When the reaction MoO2Br2 → MoOBr2* + O* at a full inhibitor layer of butanethiol (bound by BuSH → C4H9S* + ½ H2; 5.9 per nm²) on bare Mo(110) (1.54 nm² cell, gas at 10 Pa) is calculated with transition-state theory on optB88-vdW//r2SCAN+rVV10 (remark: not checked against measurements; from a constrained structure, not a true saddle; the adsorbed precursor is ionized, so this holds only at about one per cell; the inhibitors move aside, over an unknown barrier; the top may be a constrained point on the way into the layer; with estimated vibrations), the log10 of the net rate per site in s⁻¹ at 250 °C, for this reaction in the absence of competing ones is -18.2, the log10 of the net rate per site in s⁻¹ at 400 °C, for this reaction in the absence of competing ones is -14.3 and the log10 of the net rate per site in s⁻¹ at 550 °C, for this reaction in the absence of competing ones is -11.8.
We ran rev-vdW-DF2//r2SCAN+rVV10 on the reaction [C6H5N]H* + Mn(iPr-amd)2 → [C6H5N]Mn(iPr-amd)* + HiPr-amd (Mn(iPr-amd)2 = bis(N,N'-diisopropylacetamidinato)manganese) at a full inhibitor layer of aniline (bound by aniline → C6H6N* + ½ H2; 4.5 per nm²), less one molecule per cell, on bare TiN(100) slab (simulation cell cross-section 1.78 nm²) (remark: not checked against measurements; the separated products may be too high) and found that its ΔE_r for non-interacting reactants going to non-interacting products is 1.22 eV.
We ran transition-state theory on r2SCAN+rVV10 on the reaction [C4H9S]* + Si(OH)(OtBu)3 → OH* + [C4H9S]Si(OtBu)3 (Si(OH)(OtBu)3 = tris(tert-butoxy)(hydroxy)silane) at a full inhibitor layer of butanethiol (bound by BuSH → C4H9S* + ½ H2; 5.7 per nm²) on bare Ru(0001) (1.57 nm² cell, gas at 10 Pa) (remark: not checked against measurements; a surface atom is drawn up, over an unknown barrier; an inhibitor lifts off the surface, over an unknown barrier; from a constrained structure, not a true saddle; its electronic state is in doubt; with estimated vibrations) and found that its log10 of the prefactor of the reaction from the adsorbed state in s⁻¹ at 250 °C is 13.5 and its log10(k/s⁻¹) from the adsorbed state at 250 °C is -65.5.
When the reaction Hf(NMe2)4 → HfC8H24N4(H)* (in which the surface's O-H bond parts, with what it took from the surface in brackets; Hf(NMe2)4 = tetrakis(dimethylamido)hafnium) at a full inhibitor layer of (dimethylamino)dimethyl(3,3,3-trifluoropropyl)silane (bound by SiMe2(C2H4CF3)(NMe2) + H* → SiC5H10F3* + C2H7N; 1.7 per nm²), less one molecule per cell, on amorphous HfO₂ with 6.7 OH/nm² (surface cell area 1.19 nm², p = 10 Pa) is calculated with transition-state theory on rev-vdW-DF2//r2SCAN+rVV10 (remark: not checked against measurements; one patch of a glass that a learned potential made; with estimated vibrations), the log10(k/s⁻¹) from the adsorbed state at 250 °C is 9.1.
When the reaction HfCl4 → HfCl3* + Cl* at a full inhibitor layer of 1-hexene (bound by BuCHCH2 → C6H11* + ½ H2; 2.7 per nm²) on clean Cu(111) (simulation cell cross-section 1.48 nm²) is calculated with optB88-vdW//r2SCAN+rVV10 (remark: not checked against measurements; the inhibitors move aside, over an unknown barrier), the ΔE_rxn (separated reactants → adsorbed products) is -0.77 eV.
When the reaction [C10H22Si]H* + RuO4 → [C10H22Si]ORuO2(OH)* at a full inhibitor layer of (dimethylamino)dimethyl(octyl)silane (bound by SiMe2(nOct)(NMe2) + H* → SiC10H23* + C2H7N; 2.8 per nm²) on amorphous SiO₂ with 4.1 OH/nm² (simulation cell cross-section 1.45 nm²) is calculated with r2SCAN+rVV10 (remark: one patch of a glass that a learned potential made; the reference layer relaxed to a lower form; the slab has a lower form), the Bader charge on the reacting C atom in the transition state is -0.08 e and the Bader charge on the reacting H atom in the transition state is 0.38 e.
When the reaction Si(OH)(OtBu)3 → Si(OH)(OtBu)2* + OtBu* (Si(OH)(OtBu)3 = tris(tert-butoxy)(hydroxy)silane) at a full inhibitor layer of aniline (bound by aniline → C6H6N* + ½ H2; 2.7 per nm²), less one molecule per cell, on clean W(110) (simulation cell cross-section 1.48 nm²) is calculated with r2SCAN+rVV10, the r‡(Si–O) for the reacting atoms is 2.38 Å, the r‡(Si–W) for the reacting atoms is 2.71 Å and the r‡(O–W) for the reacting atoms is 2.03 Å.
We ran r2SCAN+rVV10 on H2 adsorbed on amorphous WO3 with 4.1 OH per nm² (a model of tungsten's native oxide), carrying the product of Ru(PhEt)(Et-chd) → Ru(PhEt)* + Et-chd (1.46 nm² cell) (remark: one patch of a glass that a learned potential made; the precursor's own reaction is doubtful) and found that its μ_cell(after adsorption) − μ_cell(before adsorption), positive for the positive end outward is -0.01 e Å, its shift in the adsorption energy due to zero-point vibrations is 0.06 eV and its harmonic-limit adsorption entropy at 250 °C, 1 bar is -80 J/(mol K).
When the reaction C4H11O3Si* + H2O → Si(nBu)(OH)3 + OH* at a full inhibitor layer of butyltrihydroxysilane (bound by Si(nBu)(OH)3 + NH2* → SiC4H11O3* + NH3; 3.4 per nm²) on a-Si₃N₄ with an areal density of 4.3 per nm² for NH₂ and 4.3 per nm² for NH (simulation cell cross-section 1.16 nm²) is calculated with ωB97M-V//r2SCAN+rVV10 (remark: r2SCAN+rVV10 missed its lab check on layers' densities and losses; its edge-sharing tetrahedra may be unusually reactive; one patch of a glass that a learned potential made; the slab has a lower form), the activation barrier relative to the adsorbed state is 1.69 eV, the E_TS relative to the separated reactants is 1.24 eV, the ΔE_rxn (separated reactants → adsorbed products) is 0.04 eV, the ΔE_r for non-interacting reactants going to non-interacting products is 1.34 eV and the by-product desorption energy is 1.30 eV.
We ran transition-state theory on optB88-vdW//r2SCAN+rVV10 on diethylzinc adsorbed on a full inhibitor layer of (dimethylamino)trimethylsilane (bound by SiMe3(NMe2) + H* → SiC3H9* + C2H7N; 2.7 per nm²), less one molecule per cell, on amorphous Al₂O₃ with 7.2 OH/nm² (simulation cell cross-section 1.11 nm²) (remark: not checked against measurements; one patch of a glass that a learned potential made; the slab has a lower form; with estimated vibrations) and found that its activation energy for molecular desorption from the Arrhenius equation at 250 °C is 1.27 eV, its base-10 logarithm of the rate constant for desorption of the intact molecule in s⁻¹ at 150 °C is 3.6, its base-10 logarithm of the rate constant for desorption of the intact molecule in s⁻¹ at 250 °C is 6.5 and its base-10 logarithm of the rate constant for desorption of the intact molecule in s⁻¹ at 350 °C is 8.4.